formula  space group  system  method  remark  result  observed
triclinic Bi2La6AsTe3  P-1  neutral Te-site vacancy (V_Te) (site 1 of 2), simulation box of 36 atoms  r²SCAN  -  mean outward shift of the defect site's first shell of neighbours 0.020 Å; largest shift of a host atom 0.053 Å  -
orthorhombic ZnHgBeS3  Imm2  (100)-oriented surface, 3.7 Å thick film  HSE06  -  surface energy 0.24 J/m²  -
monoclinic AgScF4  P2_1/c  -  HSE06  -  calculated band gap 4.22 eV  -
tetragonal Bi2EuO4Cl  P4/mmm  neutral Eu-site vacancy (V_Eu), simulation box of 32 atoms  HSE06  doubtful: the run may have ended in a false, metastable or unconverged electronic or spin state  density of states within about 0.4 eV of the Fermi level 0.210 states/eV per atom; spin polarisation near the Fermi level 70.19 %  -
AgAl3  P4/nmm  (001) surface, 15.8 Å film  LDA  -  density of states within about 0.2 eV of the Fermi level 0.360 states/eV per atom  -
monoclinic RhNb  P2/m  -  HSE06  -  calculated band gap 0.00 eV  RhNb (phase not stated): band gap = 0 eV (a metal, no gap)
orthorhombic Y4BSe3  Cmmm  -  PBEsol  -  elastic Debye temperature 364.4 K  -
hexagonal Sc5Te3  P6_3/mcm  -  PET-OMAD-S (machine-learned potential)  -  formation energy -0.94 eV per atom  -
monoclinic TaCsP2O8  C2/m  -  DD-PBE0  -  calculated band gap 6.70 eV  -
phenacite-type zinc germanate  -  neutral O-site vacancy (V_O) (site 3 of 4), simulation box of 42 atoms  PBEsol  -  calculated widest gap near the Fermi level 1.855 eV; calculated gap between filled and empty levels 1.855 eV  undoped Zn2GeO4 (R-3): band gap = 4.9 eV (300 K)
tetragonal GaPd2SrSi  P4/nmm  (100)-oriented surface, 8.6 Å thick film  r²SCAN  -  calculated band gap 0.00 eV  -
hexagonal CuAgO2  P6_3/mmc  neutral Ag-site vacancy (V_Ag), simulation box of 32 atoms  HISS  -  net spin moment of the cell 15 μB; largest spin moment on one atom 1.108 μB  -